ZnPdO2 [Pmna] was studied in HSE06@PBE, where its calculated smallest direct gap equals 2.831 eV. Within hybrid DFT (HSE06), HgZnSTe [P-4m2] is found to have a calculated smallest direct gap of 0.647 eV. ferroelectric lithium metatantalate (under biaxial strain of -1.2% in the (11-20) plane) was studied in vdW-DF-cx, where its calculated smallest direct gap equals 3.739 eV. Measurements on unstrained LiTaO3 (R3c) find a smallest direct gap of 4.9 eV (298 K). Within hybrid DFT (HSE06), Cd4SSe2Te [P3m1] is found to have a calculated smallest direct gap of 0.630 eV.